Calculated properties

AsKNa2 (space group Pmmn, #59) | DFT (LDA) (remark: doubtful: the gap is so narrow that the bands may be inverted) | mean electron mass 0.07 m_e
ordered Mg0.25Cd0.25Zn0.5O (space group R3m, #160) | r2SCAN+rVV10 | mean electron mass 0.21 m_e
ordered Al0.5In0.5P0.25As0.25Sb0.5 (space group Fmm2, #42) | TASK | mean electron mass 0.16 m_e
Rb2NaRhBr6 (space group P-3m1) | optB88-vdW | mean electron mass 0.96 m_e
CsRhTe2 (space group R-3m, #166) | DFT (r2SCAN) | mean electron mass 0.23 m_e
N2TiZn (space group I-42d, #122) | GLLB-SC | mean electron mass 0.82 m_e
AlGa4InN6 (space group P3m1, #156) | DFT (PBEsol) | mean electron mass 0.16 m_e
Al4O10SiZr (space group Amm2, #38) | MN15-L (remark: doubtful) | mean electron mass 0.62 m_e
Au3TaSe2Te2 (space group Cmm2) | DFT (PBEsol) | mean electron mass 0.23 m_e
Ba4CaTe5 (space group R-3m) | DFT (r2SCAN) | mean electron mass 0.38 m_e
ordered MgZr0.5Ti1.5O5 (space group Cm, #8) | DFT (PBEsol) (remark: doubtful) | mean electron mass 2.59 m_e
Mg2Hg2ZnS5 (space group R3m) | HISS+SOC | mean electron mass 0.20 m_e
BiF6Ga (space group R-3, #148) | DFT (LDA) | mean electron mass 0.73 m_e
MgGa2SnN4 (space group Pmm2) | DFT (r2SCAN) | mean electron mass 0.15 m_e
Ga2MgN4Pb (space group I-42m, #121) | TASK | mean electron mass 0.17 m_e
Cl2I2PbTl2 (space group Cm, #8) | hybrid DFT (HSE06) | mean electron mass 0.72 m_e
ordered Na0.5Li0.5CaSb0.25As0.25P0.5 (space group Pm, #6) | HSEsol | mean electron mass 0.41 m_e
AuScTe2 (space group R-3m, #166) | DFT (r2SCAN) | mean electron mass 0.27 m_e
ordered In0.5Al0.5P0.75Sb0.25 (space group Pmm2, #25) | DFT (PBEsol) | mean electron mass 0.11 m_e
BiCd2O6Sc (space group R3, #146) | MS1 | mean electron mass 0.27 m_e
ordered Sc0.625In0.375N (space group Immm, #71) | DFT (PBEsol) | mean electron mass 0.36 m_e
Cs3NaS (space group Pm-3m) | DFT (r2SCAN) | mean electron mass 0.32 m_e
AgCl6LiPb2 (space group R3, #146) | SCAN | mean electron mass 1.41 m_e
O5SSeTl2 (space group P1, #1) | DFT (PBEsol) | mean electron mass 1.40 m_e
Pb5Se4Te (space group R3m) | AM05 | mean electron mass 0.39 m_e
Cs2H4Pb (space group I4/mmm, #139) | DFT (r2SCAN) (remark: doubtful) | mean electron mass 0.06 m_e
ordered AlAs0.2Sb0.8 (space group R3m, #160) | DFT (r2SCAN) | mean electron mass 0.15 m_e
Ca3F8Pb (space group Pm-3m, #221) | DFT (PBEsol) | mean electron mass 1.09 m_e
ordered Mg2Sn0.5Si0.5O4 (space group F-43m, #216) | rMS-RPBEl | mean electron mass 0.33 m_e
AuGaTi (space group F-43m, #216) | TASK | mean electron mass 0.87 m_e
ordered ZnSe0.8Te0.2 (space group Imm2, #44) | TASK | mean electron mass 0.16 m_e
InN4PZn2 (space group I-4, #82) | DFT (PBEsol) | mean electron mass 0.25 m_e